First-principles data

Calculations on MgCu4In (F-43m) with LDA (remark: doubtful: it includes the strain energy of another functional's geometry) yield an E_form of -0.12 eV per atom.
Calculations on Cd3Pt4Li (I4/mmm) with r2SCAN yield an E_form of -0.44 eV per atom.
With HSE06, we obtain for Cu3In (Pm-3m) an E_form of -0.02 eV per atom.
Calculations on KInO2 (P6_3/mmc) with SevenNet-l3i5 (machine-learned potential) yield an E_form of -1.59 eV per atom.
With HSE06, we obtain for V10AgAu (C2/m) an E_form of 0.09 eV per atom.
Calculations on LuMnNO (P4/mmm) with r2SCAN+rVV10 (remark: not the ground state) yield an E_form of -2.07 eV per atom.
Calculations on CsKH2I4 (I422) with r2SCAN+SOC yield an E_form of -0.98 eV per atom.
With PET-OMat-S (machine-learned potential), we obtain for ordered Si0.2Ge0.8 (R3m) an E_form of 0.02 eV per atom.
With MACE-MPA-0+D3(BJ) (machine-learned potential), we obtain for HfPt3S6Se2 (P3m1) an E_form of -0.73 eV per atom.
Calculations on RbAuI2 (P6_3/mmc) with PET-OMAD-S (machine-learned potential) yield an E_form of -0.76 eV per atom.
With WC, we obtain for NbZrTa2Ge2 (I4mm) (remark: doubtful: it includes the strain energy of another functional's geometry) an E_form of -0.52 eV per atom.
Calculations on Mg2Hg2SeTe3 (P-4m2) with r2SCAN+rVV10 yield an E_form of -0.59 eV per atom.
With SCAN+rVV10, we obtain for CaGe4O9 (C2) (remark: doubtful: it includes the strain energy of another functional's geometry) an E_form of -2.14 eV per atom.
Calculations on Sr2CaRuSe6 (I4/m) with rev-vdW-DF2 yield an E_form of -1.11 eV per atom.
With r2SCAN, we obtain for CoPt5 (P4/mmm) an E_form of -0.08 eV per atom.
Calculations on In5N3P2 (R3m) with PET-MAD-S 1.6 (machine-learned potential) yield an E_form of -0.06 eV per atom.
With RPA@r2SCAN, we obtain for BeZn2O3 (Imm2) an E_form of -2.12 eV per atom.
With PBEsol, we obtain for ordered Ga0.5Al0.5As (P2_1/m) an E_form of -0.18 eV per atom.
With r2SCAN, we obtain for SnMo2CGe2 (I-4m2) an E_form of 0.47 eV per atom.
With MACE-MPA-0 (machine-learned potential), we obtain for HfZr2C (C2/c) an E_form of -0.42 eV per atom.
Calculations on SrLaAg2P2 (P-3m1) with HSE06 yield an E_form of -0.87 eV per atom.
Calculations on Sc2CoRu2Ir (C2/m) with HSE06 yield an E_form of -0.58 eV per atom.
With LDA, we obtain for CsSbSe2 (R3m) (remark: doubtful: it includes the strain energy of another functional's geometry) an E_form of -0.68 eV per atom.
Calculations on In4AlGaAs4Sb2 (P1) with r2SCAN+SOC (remark: doubtful: it includes the strain energy of another functional's geometry) yield an E_form of -0.35 eV per atom.